Simulation summary

HISS gives Zn on Al's site next to interstitial H in wurtzite AlN (P63mc) (net spin 0 μB at charge 0 and 1 μB at charge -1, in a metastable form at charge 0) (remark: one charge is never the lowest (negative U); from an extrapolated curve; such values missed their lab check) a relaxation energy (charge -1, from the geometry of charge 0) of 5.48 eV. vdW-DF2 predicts that BCl3 adsorbed on bare Ru(10-10) (coverage 1.09 per nm², reacted: split into BCl (on Ru) and 2 × Cl (on Ru), 2 B-Cl bonds opened) (remark: the same calculation in r2SCAN+rVV10 missed its lab check; other products may be lower) has a reactive adsorption energy from the gas (negative if exothermic) of -2.80 eV. transition-state theory on r²SCAN+rVV10 predicts that a single Mg adatom at a B step (with a triangular microfacet) of Mg(0001) (remark: this method missed its lab check on barriers; only a scale, as the barrier is under 3 kT) has a rate per path of hopping along the step's foot (400 °C) of 2e+11 s⁻¹. BEEF-vdW on rev-vdW-DF2 geometries predicts that an ordered monolayer of the carboxylic acid C9H18O2 (R-COOH → RCOO* + H*, R = octyl, H* on a surface anion) on bare tetragonal SrTiO3(001), TiO2-ended (remark: this kind of calculation missed its lab check) has a packing density with the lowest energy per molecule (out of 3.3 and 4.95) of 3.30 molecules/nm².